Computed values

r2SCAN+U run on HfTi2O5 (space group Cc) finished: magnetic moment = 0.0 μB per atom